Computed values

La2ZnTiO6 (space group P21/c), (010) surface, 5.6 Å film; HSE06 hybrid DFT; average nearest-neighbor distance: 1.984 Å; z_max − z_min of the slab's atomic positions: 4.772 Å; shortest nearest-neighbor distance: 1.818 Å